Simulation summary

Compound; Case; Theory; Remark; Result
the gas-phase protolysis AlH(C2H5)2 + H2 → AlH2(C2H5) + C2H6; -; ωB97X-D3(BJ); -; "entropy change from separated reactants to the transition state on the singlet potential energy surface at 298 K and 1 bar -125.8 J/(mol K); zero-point vibrational energy contribution to the enthalpy of activation from separated reactants along the singlet path 15.3 kJ mol⁻¹"
gas-phase silylation Ru(C2H5)Cp(CO)2 + SiH2Cl2 → Ru(SiHCl2)Cp(CO)2 + C2H6; -; ωB97X-D3(BJ); -; "entropy change from separated reactants to the transition state on the singlet potential energy surface at 298 K and 1 bar -190.5 J/(mol K); zero-point vibrational energy contribution to the enthalpy of activation from separated reactants along the singlet path 1.2 kJ mol⁻¹"
the gas-phase silylation Ti(CH3CH(CH3)O)4 + Si2H6 → Ti(CH3CH(CH3)O)3(SiH3) + SiH3OCH(CH3)2; -; ωB97X-D3(BJ); -; "entropy change from separated reactants to the transition state on the singlet potential energy surface at 298 K and 1 bar -206.2 J/(mol K); zero-point vibrational energy contribution to the enthalpy of activation from separated reactants along the singlet path 9.4 kJ mol⁻¹"
gas-phase ligand exchange Ru(Me-amd)2(CO)2 + SiH2I2 → Ru(Me-amd)I(CO)2 + SiH2IN(C(CH3)(NCH3))(CH3); Me-amd: N,N'-dimethylacetamidinate; ωB97X-D3(BJ); -; "entropy change from separated reactants to the transition state on the singlet potential energy surface at 298 K and 1 bar -228.4 J/(mol K); zero-point vibrational energy contribution to the enthalpy of activation from separated reactants along the singlet path 11.6 kJ mol⁻¹"
gas-phase silylation reaction CoCl2 + SiH2Cl2 → Co(SiHCl2)Cl + HCl; -; ωB97X-D3(BJ); -; "ΔS‡_quartet at 298 K and 1 bar versus separated reactants -132.8 J/(mol K); zero-point part of the activation enthalpy, quartet route, from infinitely separated reactants -4.4 kJ mol⁻¹"
the gas-phase protolysis Sn(CH3)3(NH2) + NH3 → Sn(CH3)2(NH2)2 + CH4; -; ωB97X-D3(BJ); -; "entropy change from separated reactants to the transition state on the singlet potential energy surface at 298 K and 1 bar -153.5 J/(mol K); zero-point vibrational energy contribution to the enthalpy of activation from separated reactants along the singlet path -5.1 kJ mol⁻¹"
gas-phase oxidative addition MoHCp(CO)2 + H2O → MoH2Cp(OH)(CO)2; -; ωB97X-D3(BJ); -; "entropy change from separated reactants to the transition state on the singlet potential energy surface at 298 K and 1 bar -153.4 J/(mol K); zero-point vibrational energy contribution to the enthalpy of activation from separated reactants along the singlet path -2.0 kJ mol⁻¹"
protonolysis reaction AlH2(C2H5)(g) + H2(g) → AlH3(g) + C2H6(g); -; ωB97X-D3(BJ); -; "entropy change from separated reactants to the transition state on the singlet potential energy surface at 298 K and 1 bar -121.1 J/(mol K); zero-point vibrational energy contribution to the enthalpy of activation from separated reactants along the singlet path 14.7 kJ mol⁻¹"
the gas-phase reaction Be(OMe)2 → BeH(OMe) + HCHO; -; PBE0-D3(BJ); "not checked against measurements; the saddle lies below the separated products"; ΔS‡ (298 K, 1 bar), one step -25 J/(mol K)
gas-phase abstraction SiH(N(CH3)2)3 + CH3 → Si(N(CH3)2)3 + CH4; -; ωB97X-D3(BJ); -; "entropy of activation at 298 K and 1 bar (doublet pathway, from separated reactants) -119.5 J/(mol K); vibrational zero-point component of Δ‡H on the doublet PES referenced to the separated reactants 1.0 kJ mol⁻¹"
the gas-phase ligand exchange MoH3Cl + SiH4 → MoH4 + SiH3Cl; -; ωB97X-D3(BJ); -; "activation entropy ΔS‡ at 298 K and 1 bar (triplet pathway, relative to isolated reactants) -133.1 J/(mol K); zero-point energy contribution to the activation enthalpy relative to the separated reactants on the triplet pathway 6.9 kJ mol⁻¹"
protonolysis reaction PtF6(g) + HCOOH(g) → Pt(HCOO)F5(g) + HF(g); -; ωB97X-D3(BJ); -; "activation entropy ΔS‡ at 298 K and 1 bar (triplet pathway, relative to isolated reactants) -122.7 J/(mol K); zero-point energy contribution to the activation enthalpy relative to the separated reactants on the triplet pathway -10.2 kJ mol⁻¹"
gas-phase ligand exchange Ti(N(CH3)2)3Cp + Si2H6 → TiH(N(CH3)2)2Cp + CH3N(CH3)SiH2SiH3; -; ωB97X-D3(BJ); -; "entropy change from separated reactants to the transition state on the singlet potential energy surface at 298 K and 1 bar -206.0 J/(mol K); zero-point vibrational energy contribution to the enthalpy of activation from separated reactants along the singlet path 12.5 kJ mol⁻¹"
gas-phase Cl2 oxidative addition to Rh(Me-amd)(CO)2 (product Rh(Me-amd)Cl2(CO)2); Me-amd: N,N'-dimethylacetamidinate; ωB97X-D3(BJ); spin-contaminated; "entropy change from separated reactants to the transition state on the singlet potential energy surface at 298 K and 1 bar -152.6 J/(mol K); zero-point vibrational energy contribution to the enthalpy of activation from separated reactants along the singlet path 0.5 kJ mol⁻¹"
the gas-phase silylation VCl4 + SiH4 → V(SiH3)Cl3 + HCl; -; ωB97X-D3(BJ); -; "entropy of activation at 298 K and 1 bar (doublet pathway, from separated reactants) -126.0 J/(mol K); vibrational zero-point component of Δ‡H on the doublet PES referenced to the separated reactants -2.3 kJ mol⁻¹"
gas-phase silylation reaction RuF5 + SiHCl3 → Ru(SiCl3)F4 + HF; -; ωB97X-D3(BJ); -; "ΔS‡_quartet at 298 K and 1 bar versus separated reactants -166.6 J/(mol K); zero-point part of the activation enthalpy, quartet route, from infinitely separated reactants -4.7 kJ mol⁻¹"